At the GW (G0W0 from PBEsol) level, GeO₈SiZr₂ in Pm shows a calculated bandgap of 4.3 eV.